Calculated properties

| formula | space group | system | method | remark | net magnetization [μB per atom] |
|---|---|---|---|---|---|
| Mn2CoIrNi5 | Cm | - | DFT (PBEsol) | - | 0.98 |
| MnAu6Ag2 | C2/m | (001) surface, 16.4 Å film | r2SCAN+rVV10 | - | 0.51 |
| α-cobalt (0001) surface | P6_3/mmc, #194 | t_film = 9.9 Å | DFT-LDA | - | 1.58 |
| Fe2IrAl3 (110) surface | P4/mmm, #123 | t_film = 8.2 Å | HSE03 | - | 0.87 |
| TiCoAl (100) surface | I4mm, #107 | t_film = 5.6 Å | HISS | - | 0.72 |
| CoPd3 (100) surface | I4/mmm, #139 | t_film = 3.8 Å | PBEsol+SOC | - | 0.81 |
| LaFe2AlO6 (100) surface | Imm2, #44 | t_film = 5.6 Å | r2SCAN meta-GGA | - | 1.00 |
| MnCu3Al4 (110) surface | P4/mmm, #123 | t_film = 4.1 Å | DFT (PBEsol) | - | 0.39 |
| double perovskite Ca2FeReO6 (010) surface | - | t_film = 8.3 Å | HSE06 hybrid DFT | doubtful | 0.30 |
| rutile vanadium dioxide (101) surface | P4_2/mnm, #136 | t_film = 4.8 Å | HSE03 | - | 0.33 |
| ScCoPdAl | F-43m, #216 | - | DFT (PBEsol) | - | 0.11 |
| CoNi | C2/m | (001) surface, 15.1 Å film | vdW-DF-cx | - | 1.17 |
| W2MoVO8 (010) surface | Cmm2, #35 | t_film = 3.4 Å | r2SCAN meta-GGA | doubtful | 0.12 |
| RhPt2CuNi4 | I4/mmm | - | DFT (PBEsol) | - | 0.14 |
| Cr2Cu2SbS6 | C2/m, #12 | - | HSE06 hybrid DFT | - | 0.45 |
| Ca3CrN3 | Cmcm | - | DFT (PBEsol) | - | 0.11 |
| OsO2Cl2 | I4/mmm, #139 | free-standing 2D crystal, 2-layer slab | PBEsol+SOC | doubtful | 0.00 |
| FePt5 (110) surface | P4/mmm, #123 | t_film = 3.9 Å | HSE06 hybrid DFT | - | 0.87 |
| Co3Pt4Cu (110) surface | P4/mmm, #123 | t_film = 9.5 Å | DFT (PBEsol) | - | 0.91 |
| CsRb2CrF6 | Fm-3m | - | DFT (PBEsol) | - | 0.30 |
| VFe2SnPb2 | Amm2 | - | r2SCAN meta-GGA | - | 1.11 |
| MnSn4TeSe4 | I4/m | - | r2SCAN meta-GGA | - | 0.50 |
| potassium hexafluoroiridate(V) | R-3m, #166 | - | HISS | - | 0.25 |
| Mn3Sn | - | slab cut parallel to the (10-10) plane, approx. thickness 9 Å, Ge instead of the outermost Sn | HSE06 hybrid DFT | - | 2.76 |